First-principles data

At the r²SCAN+rVV10 level, CaNiIn2 [Cmcm] shows a N(E) within ~0.2 eV of EF of 0.435 states/eV per atom.
According to mBEEF, Sb_{As} (site 1 of 2) in Ga₃NPAs [No. 8] (1/6 substitution) (remark: doubtful: it includes the strain energy of another functional's geometry) has a substitution energy of 1.17 eV.
At the DFT-r2SCAN level, La₁₃Zn₂ [No. 2] shows a N(E) within ~0.4 eV of EF of 1.329 states/eV per atom.
At the DFT-r2SCAN level, Br_{Mg} in alpha-Mg₂C₃ (1/16 substitution) shows a substitution energy of 4.05 eV.
At the DFT-HSE06 level, As_{Te} (next to 2 Mn and 1 Ti) in a sheet of Ti₂MnTe₆ (1/18 substitution) (remark: doubtful) shows a spin polarization near the Fermi level of 38.83 % and a net spin magnetization integrated over the cell of 9.777 μ_B.
According to MACE-MPA-0 (machine-learned potential), Sc_{Ti} in ordered SrHf₀.₅Ti₀.₅O₃ [No. 12] (1/4 substitution) has a substitution energy of 0.84 eV.
According to r²SCAN+rVV10, a nanosheet of Mn₂CoO₆ has a largest atomic spin magnetic moment of 2.680 μ_B.
At the r²SCAN+rVV10 level, neutral V_{Bi} (site 2 of 2) in SnGeBi₂Te₅ [No. 160] (36-atom host supercell, chemical potentials taken from the elemental phases) shows a ΔEf of 1.63 eV.